monoclinic HfO2 (space group P2_1/c, No. 14), Ba_Hf-Cu_i complex, charge +1, spin 1, about C1 symmetry, nucleus: Ba with 8 O at 2.38 to 3.25 Å, part of the defect, 3.16 Å from the atom with the most spin by hybrid DFT (HSE06) → quadrupole coupling eQVzz/h of ¹³⁷Ba -125 MHz, field-gradient asymmetry η 0.65, net spin on the atom (in its Voronoi cell) 0.023 electrons, net s spin on the atom (in its PAW sphere) 0.002 electrons, net p spin on the atom (in its PAW sphere) 0.016 electrons, net d spin on the atom (in its PAW sphere) 0.008 electrons